When ordered HgSe$_{0.75}$S$_{0.25}$ (P-43m, cubic) is calculated with HSE06 (remark: doubtful: it includes the strain energy of another functional's geometry), the mixing enthalpy with respect to F-43m HgS and F-43m HgSe is 4.775 meV/atom. When ordered HgSe$_{0.25}$S$_{0.75}$ (P-43m, cubic) is calculated with PBE, the mixing enthalpy with respect to F-43m HgS and F-43m HgSe is 3.909 meV/atom.